DFT results

Task: estimate the CCSD(T)//PBE0-D3(BJ) result for the gas-phase reaction Al(iPr-amd)(C2H5)2 → Al(C2H5)2 + iPr-amd (iPr-amd: N,N'-diisopropylacetamidinate) (remark: not checked against measurements).
Answer: reaction enthalpy at 298 K 515.8 kJ/mol

Q: What does PBE0-D3(BJ)//ωB97X-D3(BJ) give for the gas-phase reaction Hf(MeCp)2(CH3)2 + SiH3OH → Hf(OSiH3)(MeCp)(CH3)2 + MeCpH (second reactant: a molecular model of a lone silanol, in its smallest model; surface modeled: silica; MeCpH: 1-methylcyclopentadiene) (remark: not checked against measurements)?
A: The reaction enthalpy at 298 K is -7.5 kJ/mol.

Q: What does PW6B95-D3(BJ)//ωB97X-D3(BJ) give for gas-phase ligand exchange between MoF<sub>6</sub> and AlI<sub>3</sub> to form MoF<sub>5</sub>I and AlFI<sub>2</sub> (remark: not checked against measurements)?
A: The reaction enthalpy at 298 K is -2.4 kJ/mol.

Q: What does r2SCAN-D4//PBE0-D3(BJ) give for the gas-phase reaction Al(N(CH3)2)2(Me-amd) → Al(CH3NCH2)(N(CH3)2)(Me-amd) + H (Me-amd: N,N'-dimethylacetamidinate) (remark: not checked against measurements)?
A: The reaction enthalpy at 298 K is 351.5 kJ/mol.

Q: What does ωB97M-V//PBE0-D3(BJ) give for the gas-phase reaction WOCl4 + HF → WOFCl3 + HCl?
A: The reaction enthalpy at 298 K is -25.2 kJ/mol, the Gibbs energy of reaction at 298 K and 1 bar is -29 kJ/mol, the Gibbs energy of reaction at 500 K and 1 bar is -32 kJ/mol and the Gibbs energy of reaction at 700 K and 1 bar is -35 kJ/mol.

Task: estimate the optB88-vdW//PBE0-D3(BJ) result for the gas-phase reaction TiCl4 → TiCl3 + Cl.
Answer: reaction enthalpy at 298 K 411.8 kJ/mol

Task: estimate the ωB97M-V//ωB97X-D3(BJ) result for the gas-phase ligand exchange Al(CH3)2Cl + Al(CH3)2Cl → Al(CH3)Cl2 + Al(CH3)3 (remark: not checked against measurements).
Answer: reaction enthalpy at 298 K 17.8 kJ/mol, Gibbs energy of reaction at 100 °C and 1 bar 21.2 kJ/mol, Gibbs energy of reaction at 200 °C and 1 bar 22.1 kJ/mol, Gibbs energy of reaction at 300 °C and 1 bar 23.0 kJ/mol and Gibbs energy of reaction at 400 °C and 1 bar 23.8 kJ/mol

Task: estimate the PW6B95-D3(BJ)//ωB97X-D3(BJ) result for gas-phase ligand exchange between InCl<sub>3</sub> and AlH<sub>3</sub> to form InHCl<sub>2</sub> and AlH<sub>2</sub>Cl (remark: not checked against measurements).
Answer: reaction enthalpy at 298 K -74.6 kJ/mol

Task: estimate the r2SCAN-D4//ωB97X-D3(BJ) result for the gas-phase protolysis MoO2Br2 + N2H4 → MoO2(NH2NH)Br + HBr (remark: the same calculation in ωB97M-V missed its lab check on transition metals' reaction enthalpies).
Answer: reaction enthalpy at 298 K 17.4 kJ/mol

Task: estimate the ωB97M-V//ωB97X-D3(BJ) result for the abstraction reaction MoCl<sub>5</sub> + CH<sub>3</sub> → MoCl<sub>4</sub> + CH<sub>3</sub>Cl in the gas phase (remark: this method missed its lab check on transition metals' reaction enthalpies).
Answer: reaction enthalpy at 298 K -196.1 kJ/mol, Gibbs energy of reaction at 100 °C and 1 bar -196.8 kJ/mol, Gibbs energy of reaction at 200 °C and 1 bar -196.2 kJ/mol, Gibbs energy of reaction at 300 °C and 1 bar -195.2 kJ/mol and Gibbs energy of reaction at 400 °C and 1 bar -193.9 kJ/mol

Q: What does PBE0-D3(BJ)//ωB97X-D3(BJ) give for the vapor-phase reaction of Ir(acac)(CO)<sub>2</sub> with SiH<sub>4</sub> to form the oxidative-addition product IrH(SiH<sub>3</sub>)(acac)(CO)<sub>2</sub> (acac: acetylacetonate) (remark: the same calculation in ωB97M-V missed its lab check on transition metals' reaction enthalpies)?
A: The reaction enthalpy at 298 K is -29.6 kJ/mol.

Task: estimate the CCSD(T)//ωB97X-D3(BJ) result for WCl<sub>5</sub> + CH<sub>3</sub>OH → W(CH<sub>3</sub>O)Cl<sub>4</sub> + HCl (gas-phase protonolysis) (remark: the same calculation in ωB97M-V missed its lab check on transition metals' reaction enthalpies; strong spin-orbit coupling is left out).
Answer: reaction enthalpy at 298 K -50.5 kJ/mol

Task: estimate the rev-vdW-DF2//PBE0-D3(BJ) result for the gas-phase reaction SiBr2I2 → SiBr2I + I.
Answer: reaction enthalpy at 298 K 260.9 kJ/mol

Q: What does ωB97M-V//PBE0-D3(BJ) give for the gas-phase reaction Ru(cod)(CO)3 → Ru(cod)(CO)2 + CO (cod: 1,5-cyclooctadiene) (remark: this method missed its lab check)?
A: The reaction enthalpy at 298 K is 135.1 kJ/mol.

Q: What does ωB97M-V//PBE0-D3(BJ) give for the gas-phase reaction Si3H8 → SiH3SiH2 + SiH3 (remark: not checked against measurements)?
A: The reaction enthalpy at 298 K is 316.8 kJ/mol.

Q: What does PBE0-D3(BJ) give for the gas-phase reaction ZrBr4 + H2O → ZrBr3(OH) + HBr (remark: not checked against measurements)?
A: The reaction enthalpy at 298 K is 19.1 kJ/mol and the reaction entropy at 298 K and 1 bar is 22 J/(mol K).